Calculated properties

Calculations on Ba4Zr15N20 (P-1) with DFT (r2SCAN) yield a density ρ of 6.64 g/cm3, an E_coh of 6.58 eV per atom and a total density of states (TDOS) at E_F of 0.255 per eV per atom.
Calculations on MoTcGe2Si2 (P2_1/c) with DFT (r2SCAN) yield a density ρ of 7.48 g/cm3, a signed distance to the hull of all other phases (positive above) of 55 meV per atom, an E_coh of 5.13 eV per atom and a total density of states (TDOS) at E_F of 0.24 per eV per atom.
With DFT (r2SCAN), we obtain for selenium monosulfide (SeS) (R-3) a density ρ of 3.17 g/cm3, a signed distance to the hull of all other phases (positive above) of 38 meV per atom and an E_coh of 2.70 eV per atom. In experiments on SeS (phase not stated), the density is 3.06 g/cm³ (273 K).
With r²SCAN+rVV10, we obtain for 10H-carborundum (P3m1) a density ρ of 3.23 g/cm3, a signed distance to the hull of all other phases (positive above) of -321 meV per atom and an E_coh of 6.58 eV per atom. As measured, SiC (6H, P63mc) has a density of 3.218 g/cm³ (300 K, X-ray powder diffraction). As measured, SiC (zincblende, F-43m) has a cohesive energy of 6.15 eV per atom.
With DFT (r2SCAN), we obtain for La2Bi4Sn6O21 (I-42d) a density ρ of 7.81 g/cm3, a signed distance to the hull of all other phases (positive above) of 4 meV per atom and an E_coh of 4.94 eV per atom.
With DFT (r2SCAN), we obtain for BaYCuS3 (Cmcm) a density ρ of 4.61 g/cm3, a signed distance to the hull of all other phases (positive above) of -59 meV per atom and an E_coh of 5.14 eV per atom.
Calculations on B6AsN4 (P3) with DFT (r2SCAN) yield a density ρ of 2.67 g/cm3, a signed distance to the hull of all other phases (positive above) of 101 meV per atom, an E_coh of 6.33 eV per atom and a total density of states (TDOS) at E_F of 0.04 per eV per atom.
With DFT (r2SCAN), we obtain for CrNb2O3 (P4/mmm) a density ρ of 6.74 g/cm3, a signed distance to the hull of all other phases (positive above) of 107 meV per atom, an E_coh of 6.19 eV per atom and a total density of states (TDOS) at E_F of 0.27 per eV per atom.
With DFT (r2SCAN), we obtain for Cs2Rh2Cu4P5 (I4/mmm) a density ρ of 5.57 g/cm3, a signed distance to the hull of all other phases (positive above) of 38 meV per atom, an E_coh of 3.91 eV per atom and a total density of states (TDOS) at E_F of 0.36 per eV per atom.
With DFT (r2SCAN), we obtain for Ra3(AsO4)2 (P-3m1) a density ρ of 6.74 g/cm3, a signed distance to the hull of all other phases (positive above) of 51 meV per atom and an E_coh of 4.93 eV per atom.
With DFT (r2SCAN), we obtain for ordered Mg0.5Zn0.5Ru4 (P2/m) a density ρ of 10.71 g/cm3, a signed distance to the hull of all other phases (positive above) of 60 meV per atom, an E_coh of 5.35 eV per atom and a total density of states (TDOS) at E_F of 0.64 per eV per atom.
Calculations on Mg30SnSe32 (Amm2) with r²SCAN+rVV10 yield a density ρ of 4.30 g/cm3, a signed distance to the hull of all other phases (positive above) of 21 meV per atom and an E_coh of 3.69 eV per atom.
Calculations on Ta8W7As4 (I4/mmm) with DFT (r2SCAN) yield a density ρ of 15.55 g/cm3, a signed distance to the hull of all other phases (positive above) of 91 meV per atom, an E_coh of 7.14 eV per atom and a total density of states (TDOS) at E_F of 0.33 per eV per atom.
With r²SCAN+U, we obtain for Ba2CdMnO4 (P3_121) a density ρ of 5.65 g/cm3 and a signed distance to the hull of all other phases (positive above) of 93 meV per atom.
With DFT (r2SCAN), we obtain for Pb12O17 (P-1) a density ρ of 9.68 g/cm3, a signed distance to the hull of all other phases (positive above) of 33 meV per atom and an E_coh of 3.93 eV per atom.
Calculations on Y2Ag2In (P4/mbm) with DFT (r2SCAN) yield a density ρ of 7.09 g/cm3, a signed distance to the hull of all other phases (positive above) of 8 meV per atom, an E_coh of 3.71 eV per atom and a total density of states (TDOS) at E_F of 0.78 per eV per atom.